DFT results

Task: estimate the transition-state theory on rev-vdW-DF2//r2SCAN+rVV10 result for the ligand transfer F* + SiCl4 → Cl* + SiFCl3, which hands Cl to the added Ga atom (originally bonded to 6 F) on GaF3(01-12) with one added GaF3 unit (2.01 nm² cell) (remark: r2SCAN+rVV10 missed its lab check on barriers; the barrier may be largely the molecule's release from another site).
Answer: common logarithm of the reaction frequency per free site in s⁻¹ at 150 °C, gas supplied at 1 Torr -1.6, common logarithm of the reaction frequency per free site in s⁻¹ at 250 °C, gas supplied at 1 Torr -1.1, common logarithm of the reaction frequency per free site in s⁻¹ at 350 °C, gas supplied at 1 Torr -0.7, log10 of the first-order rate constant in s⁻¹ for reaction of the adsorbed reactant at 150 °C 4.5, log10 of the first-order rate constant in s⁻¹ for reaction of the adsorbed reactant at 250 °C 6.1 and log10 of the first-order rate constant in s⁻¹ for reaction of the adsorbed reactant at 350 °C 7.1

Task: estimate the RPBE ΔSCF on r2SCAN+rVV10 geometries result for an F atom (bonded to W; F-W 1.84 Å; one of 2 alike) of intact adsorbed WF6 on bare Al(111) (coverage 0.91 per nm²) (remark: its lab check passed, but had no case like this; partly dissociated, with a bond stretched by over 18%; at best metastable, as a reacted form is lower).
Answer: E$_{B}$(F 1s) (E$_{F}$ = 0, calibrated to one experimental line) 684.55 eV

Q: What does ωB97X-D3(BJ) give for gaseous SePh2 (name: diphenylselenium)?
A: The Se(center)–C(ligand) distance is 1.909 Å and the bond angle ∠(C–Se–C) is 99 degrees.

Q: What does rev-vdW-DF2 give for an ordered monolayer of the sulfonic acid C4H10O3S (R-SO3H → RSO3* + ½ H2, R = butyl) on clean Ir(111) (3.93 molecules per nm², 1 per cell) (remark: not checked against measurements)?
A: The φ (uncoated substrate) is 5.78 eV.